Calculated properties

Calculations on an O atom (bonded to 1 In, 1 Ga and 2 Zn; 3.55 Å from the defect) at interstitial H (charge +1; as a hydroxyl; nearest metals Zn at 2.5 Å, Ga at 2.5 Å, In at 2.6 Å, Zn at 2.6 Å and In at 2.9 Å) in a-InGaZnO₄ with r²SCAN (remark: such values missed their lab check; a learned potential made the glass; includes a lasting rearrangement of the glass) yield a ¹⁷O QCC (C_Q) of -1.21 MHz and an EFG asymmetry parameter η of 0.26.